DFT results

We ran LAK on r2SCAN geometries on an H atom (neighbours Ga at 1.58 Å (which has 3 O); nearest O at 2.50 and 2.59 Å) at an O vacancy holding one H (charge -1; as H on metal; the missing O was bonded to 1 In, 2 Ga and 1 Zn; nearest metals Ga at 1.8 Å, In at 2.5 Å, Ga at 2.5 Å, Zn at 2.7 Å and Zn at 2.9 Å) in a-InGaZnO$_{4}$ at a low density of 5.53 g/cm³ (remark: such values missed their lab check, which had only other elements; a learned potential made the glass; it may ionize in a larger cell; metals trap two of the electrons, and in HSE06 such forms are almost never as stable as charge +1; includes a lasting rearrangement of the glass) and found that its ²H NMR quadrupolar coupling parameter C_Q is 0.073 MHz and its EFG tensor asymmetry is 0.19. We ran LAK on r2SCAN geometries on an H atom (of a hydroxyl; nearest O at 0.969 and 2.11 Å; its O has Zn at 1.98 Å (which has 5 O), Ga at 2.11 Å (5 O), Ga at 2.18 Å (5 O)) at interstitial H (charge +1; as a hydroxyl; nearest metals Ga at 2.4 Å, Zn at 2.4 Å, Ga at 2.6 Å, Ga at 3.1 Å and Ga at 3.2 Å) in amorphous Ga-Zn mixed oxide with a molar Ga-to-Zn ratio of 5:1 (remark: such values missed their lab check, which had only other elements; a learned potential made the glass) and found that its ²H NMR quadrupolar coupling parameter C_Q is 0.287 MHz and its EFG tensor asymmetry is 0.04. When an H atom (of a hydroxyl; nearest O at 0.986 and 1.67 Å; its O has In at 2.23 Å (which has 6 O), In at 2.25 Å (6 O)) at interstitial H (charge -1; as a hydroxyl; nearest metals Ga at 2.3 Å, In at 2.6 Å, In at 2.7 Å, Ga at 2.7 Å and In at 2.9 Å) in a-In–Ga–Zn–O with cation ratio In:Ga:Zn = 2:2:1 is calculated with HSE06 on r2SCAN geometries (remark: such values missed their lab check, which had only other elements; a learned potential made the glass; the structure isn't a minimum in HSE06; metals trap two of the electrons, and in HSE06 such forms are almost never as stable as charge +1), the ²H NMR quadrupolar coupling parameter C_Q is 0.221 MHz and the EFG tensor asymmetry is 0.05. When an H atom (of a hydroxyl; nearest O at 0.981 and 1.93 Å; its O has In at 2.23 Å (which has 6 O), Zn at 2.29 Å (4 O), In at 2.34 Å (6 O)) at interstitial H (charge -1; as a hydroxyl; nearest metals In at 2.6 Å, In at 2.7 Å, In at 2.7 Å, Zn at 2.8 Å and Ga at 2.9 Å) in a-In–Ga–Zn–O with cation ratio In:Ga:Zn = 5:1:6 is calculated with r2SCAN meta-GGA (remark: such values missed their lab check, which had only other elements; a learned potential made the glass; metals trap two of the electrons, and in HSE06 such forms are almost never as stable as charge +1; includes a lasting rearrangement of the glass), the ²H NMR quadrupolar coupling parameter C_Q is 0.248 MHz and the EFG tensor asymmetry is 0.05. We ran HSE06 on r2SCAN geometries on an H atom (of a hydroxyl; nearest O at 0.967 and 2.35 Å; its O has Zn at 2.08 Å (which has 5 O), In at 2.29 Å (4 O)) at interstitial H (charge -1; as a hydroxyl; nearest metals Zn at 2.5 Å, In at 2.7 Å, Ga at 2.7 Å, Ga at 2.9 Å and Ga at 3.0 Å) in a-In–Ga–Zn–O with cation ratio In:Ga:Zn = 2:1:2 (remark: such values missed their lab check, which had only other elements; a learned potential made the glass; it may ionize in a larger cell; metals trap two of the electrons, and in HSE06 such forms are almost never as stable as charge +1; includes a lasting rearrangement of the glass) and found that its ²H NMR quadrupolar coupling parameter C_Q is 0.304 MHz and its EFG tensor asymmetry is 0.02. We ran LAK on r2SCAN geometries on an H atom (of a hydroxyl; nearest O at 0.978 and 1.82 Å; its O has Zn at 2.01 Å (which has 4 O), Zn at 2.05 Å (5 O), In at 2.25 Å (4 O)) at interstitial H (charge -1; as a hydroxyl; nearest metals Zn at 2.3 Å, Ga at 2.5 Å, Zn at 2.6 Å, In at 2.8 Å and Zn at 2.9 Å) in a-In–Ga–Zn–O with cation ratio In:Ga:Zn = 4:2:3 (remark: such values missed their lab check, which had only other elements; a learned potential made the glass; it may ionize in a larger cell; metals trap two of the electrons, and in HSE06 such forms are almost never as stable as charge +1; includes a lasting rearrangement of the glass) and found that its ²H NMR quadrupolar coupling parameter C_Q is 0.253 MHz and its EFG tensor asymmetry is 0.04. When an H atom (neighbours Ga at 1.59 Å (which has 3 O), In at 2.10 Å (3 O); nearest O at 2.60 and 2.65 Å) at an O vacancy holding one H (charge -1; as H on metal; the missing O was bonded to 2 In and 1 Ga; nearest metals In at 1.9 Å, Ga at 2.1 Å, In at 2.3 Å, Zn at 2.7 Å and Zn at 3.2 Å) in a-In–Ga–Zn–O with cation ratio In:Ga:Zn = 2:1:1 is calculated with r2SCAN meta-GGA (remark: such values missed their lab check, which had only other elements; a learned potential made the glass; it may ionize in a larger cell; metals trap two of the electrons, and in HSE06 such forms are almost never as stable as charge +1), the ²H NMR quadrupolar coupling parameter C_Q is 0.082 MHz and the EFG tensor asymmetry is 0.10. When an H atom (of a hydroxyl; nearest O at 1.011 and 1.62 Å; its O has Ga at 2.13 Å (which has 5 O), In at 2.24 Å (5 O), In at 2.36 Å (6 O), In at 2.57 Å (6 O)) at interstitial H (charge -1; as a hydroxyl; nearest metals Ga at 2.5 Å, In at 2.6 Å, In at 2.8 Å, In at 2.9 Å and In at 3.0 Å) in amorphous In-Ga oxide (In:Ga = 1:1) is calculated with r2SCAN meta-GGA (remark: such values missed their lab check, which had only other elements; a learned potential made the glass; metals trap two of the electrons, and in HSE06 such forms are almost never as stable as charge +1; includes a lasting rearrangement of the glass), the ²H NMR quadrupolar coupling parameter C_Q is 0.170 MHz and the EFG tensor asymmetry is 0.07.